{"formula": "TaSi2", "sg": "P6_222", "case": "vacancy-mediated migration of beryllium, occupying the Si lattice site, associated with a missing Si atom", "xc": "r²SCAN", "remark": "not checked against measurements; activation energies built on it missed their lab check", "activation energy for migration within the (001) plane [eV]": 0.94, "upper-bound activation energy for migration in three dimensions [eV]": 1.23, "energy of the highest solute–vacancy exchange transition state above the lowest-energy solute–vacancy pair [eV]": 0.86}
{"formula": "Ta4N3", "sg": "I4/mmm", "case": "Cr migration by the interstitial mechanism, vacancy-ordered rock-salt structure", "xc": "r²SCAN", "remark": "not checked against measurements; the ideal crystal is unstable in this method; a lower path may be missing", "migration barrier in all three dimensions [eV]": 2.39, "dissolution energy of Cr at the rate-limiting saddle point (reference: bulk chromium) [eV]": 8.67}
{"formula": "AlOs", "sg": "Pm-3m", "case": "vacancy-mediated migration of potassium, occupying the Al lattice site, associated with a missing Al atom", "xc": "r²SCAN", "remark": "not checked against measurements; activation energies built on it missed their lab check", "migration barrier in all three dimensions [eV]": 4.35, "energy of the highest solute–vacancy exchange transition state above the lowest-energy solute–vacancy pair [eV]": 4.35}
{"formula": "ZrSi2", "sg": "Cmcm", "case": "Au migration by the vacancy mechanism, on Zr's site, paired with a vacancy of Zr, axes c < a < b", "xc": "RPBE on r2SCAN geometries", "remark": "not checked against measurements; activation energies built on it missed their lab check", "diffusion barrier along [100] [eV]": 3.41, "energy of the highest solute–vacancy exchange transition state above the lowest-energy solute–vacancy pair [eV]": 3.41}
{"formula": "hcp Ti", "case": "interstitial helium (He_{i}) diffusion, path: the lowest for long-range travel", "xc": "RPBE", "activation energy for migration [eV]": 0.31}
{"formula": "rock-salt MgO", "case": "interstitial nickel (Ni_{i}) diffusion, path: the lowest for long-range travel, charge +2", "xc": "r²SCAN", "remark": "not checked against measurements", "activation energy for migration [eV]": 0.33}
{"formula": "diffusion of the pair of substitutional Si and a vacancy on Cu sites in bulk θ-CuAl2", "xc": "r²SCAN", "remark": "not checked against measurements; a path might leave an antisite behind", "diffusion barrier [eV]": 1.06}
{"formula": "WC", "sg": "P-6m2", "case": "vacancy-mediated migration of cadmium, occupying the W lattice site, associated with a missing W atom", "xc": "optB86b-vdW on r2SCAN geometries", "remark": "not checked against measurements; activation energies built on it missed their lab check", "activation energy for migration within the (001) plane [eV]": 4.17, "upper-bound activation energy for migration in three dimensions [eV]": 4.32, "energy of the highest solute–vacancy exchange transition state above the lowest-energy solute–vacancy pair [eV]": 2.06}
{"formula": "Ta2N", "sg": "P-31m", "case": "vacancy-mediated migration of vanadium, occupying the Ta lattice site, associated with a missing Ta atom", "xc": "optB86b-vdW on r2SCAN geometries", "remark": "not checked against measurements; activation energies built on it missed their lab check", "activation energy for migration within the (001) plane [eV]": 3.45, "upper-bound activation energy for migration in three dimensions [eV]": 3.77, "energy of the highest solute–vacancy exchange transition state above the lowest-energy solute–vacancy pair [eV]": 2.96}
{"formula": "Ta2AlC", "sg": "P63/mmc", "case": "Mn migration by the vacancy mechanism, on Al's site, paired with a vacancy of Al", "xc": "RPBE on r2SCAN geometries", "remark": "not checked against measurements; activation energies built on it missed their lab check", "activation energy for migration within the (001) plane [eV]": 0.82, "energy of the highest solute–vacancy exchange transition state above the lowest-energy solute–vacancy pair [eV]": 0.82}
{"formula": "CoSi2", "sg": "Fm-3m", "case": "vacancy-mediated migration of indium, occupying the Si lattice site, associated with a missing Si atom", "xc": "optB86b-vdW on r2SCAN geometries", "remark": "not checked against measurements; activation energies built on it missed their lab check", "activation energy for migration within the (1-11) plane [eV]": 1.49, "upper-bound activation energy for migration in three dimensions [eV]": 1.50, "energy of the highest solute–vacancy exchange transition state above the lowest-energy solute–vacancy pair [eV]": 1.49}
{"formula": "diffusion of the pair of substitutional Mn and a vacancy on Rh sites in bulk CsCl-type RhAl", "xc": "GGA-PBEsol", "remark": "not checked against measurements", "diffusion barrier [eV]": 3.58}
{"formula": "NbN", "sg": "P-6m2", "case": "vacancy-mediated migration of palladium, occupying the Nb lattice site, associated with a missing Nb atom", "xc": "optB86b-vdW on r2SCAN geometries", "remark": "not checked against measurements; activation energies built on it missed their lab check", "activation energy for migration within the (001) plane [eV]": 2.25, "upper-bound activation energy for migration in three dimensions [eV]": 3.20, "energy of the highest solute–vacancy exchange transition state above the lowest-energy solute–vacancy pair [eV]": 1.82}
{"formula": "IrSi", "sg": "Pnma", "case": "interstitial iron (Fe_{i}) diffusion, c > a > b", "xc": "optB86b-vdW on r2SCAN geometries", "remark": "not checked against measurements", "diffusion barrier along [010] [eV]": 2.27, "activation energy for migration within the (100) plane [eV]": 2.34, "migration barrier in all three dimensions [eV]": 2.34, "dissolution energy of Fe at the rate-limiting saddle point (reference: bulk iron) [eV]": 3.30}
{"formula": "zinc-blende AlAs", "sg": "F-43m", "case": "interstitial zinc (Zn_{i}) diffusion, path: the lowest for long-range travel, charge 0", "xc": "HSE", "remark": "not checked against measurements", "activation energy for migration [eV]": 1.08}
{"formula": "ZrN", "sg": "Fm-3m", "case": "vacancy-mediated migration of rhodium, occupying the N lattice site, associated with a missing N atom", "xc": "r²SCAN", "remark": "not checked against measurements; activation energies built on it missed their lab check", "migration barrier in all three dimensions [eV]": 3.31, "energy of the highest solute–vacancy exchange transition state above the lowest-energy solute–vacancy pair [eV]": 2.25}